(110) cubic Sn2Os8Ta3Sc3 surface (Pm-3m, #221)
functional: r2SCAN+rVV10
surface energy: 2.78 J m-2

(010) orthorhombic VTlO3 surface (Pbcm, #57)
functional: r2SCAN+U+rVV10
surface energy: 0.39 J m-2

(010) monoclinic ReGa16In7N24 surface (Pm, #6)
functional: r²SCAN
surface energy: 1.34 J m-2

(210) tetragonal Ag3SbO4 surface (P4122, #91)
functional: r²SCAN
surface energy: 0.78 J m-2

(110) tetragonal InBa2As2F surface (P42/mcm, #132)
functional: r2SCAN+rVV10
surface energy: 0.70 J m-2

(10-11) hexagonal Be4Si3BC3N surface (P63mc, #186)
functional: r²SCAN
remark: may be polar
surface energy: 2.27 J m-2

Sc3ZrP4 (C2/m), (101) surface
functional: r²SCAN
surface energy: 0.84 J m-2

ThZr2N4 (Cmcm), (110) surface
functional: r²SCAN
surface energy: 1.54 J m-2

(110) monoclinic AlBeZnPN4 surface (Pc, #7)
functional: r²SCAN
remark: may be polar
surface energy: 1.87 J m-2

(021) orthorhombic Al2Pt6Ni surface (Fmmm, #69)
functional: r²SCAN
surface energy: 1.95 J m-2

(110) monoclinic Sn8TlLi6Br24 surface (C2, #5)
functional: r²SCAN
surface energy: 0.08 J m-2

(111) monoclinic Ti3Cu2O8 surface (C2/m, #12)
functional: r2SCAN+U+rVV10
surface energy: 0.95 J m-2